Calculated properties

A (001) slab of tetragonal LaPt2Zn4 (P4_2/mnm) (slab thickness = 10.5 Å) was studied in WC (remark: doubtful: it includes the strain energy of another functional's geometry), where its surface formation energy equals 1.6 J/m2.
The (0001) surface of Cr2Mn (P-3m1) (12.2 Å film) was studied in BLYP (remark: doubtful: it includes the strain energy of another functional's geometry), where its surface formation energy equals 2.4 J/m2.
Within HSE06, a (100) slab of tetragonal Pt8Al (I4/mmm) (slab thickness = 12.4 Å) (remark: doubtful: it includes the strain energy of another functional's geometry) is found to have a surface formation energy of 2.2 J/m2.
Within PBEsol, a (010) slab of orthorhombic AuBi (Fddd) (slab thickness = 9.1 Å) is found to have a surface formation energy of 0.6 J/m2.